r2SCAN predicts that chalcopyrite copper gallium diselenide(1 1 0) surface (5.9 Å thin film) has a mean distance to the nearest neighbour of 2.362 Å, a distance between the film's outermost nuclei of 4.580 Å and a shortest distance between two atoms of 2.324 Å.

HSE06 gives a scandium substitutional on tantalum in tantalum disilicide (TaSi₂) (P3₁12) (1 out of 9) a substitution energy of 0.3 eV.

r2SCAN+SOC predicts that a neutral missing magnesium atom (next to 1 In, 7 Mg and 5 Zn) in Mg₃ZnIn (C2/m) (30-atom host supercell, chemical potentials taken from the elemental phases) (remark: doubtful: it includes the strain energy of another functional's geometry) has a formation energy of 0.6 eV.

r2SCAN predicts that RbKPtTe₂(1 0 0) surface (Imm2) (4.0 Å thin film) has a work function of 3.8 eV.